{"formula": "adsorbed AlBrCl3 on Al-terminated Al3Ta(110)", "xc": "rev-vdW-DF2", "shortest bond from adsorbate Al to surface Ta [Å]": 2.76, "shortest bond from adsorbate Al to surface Al [Å]": 2.94, "shortest bond from adsorbate Br to surface Al [Å]": 2.52, "shortest bond from adsorbate Cl to surface Al [Å]": 2.35, "Al-Br bond length within the adsorbate [Å]": 2.62, "longest Al-Cl bond length within the adsorbate [Å]": 2.44}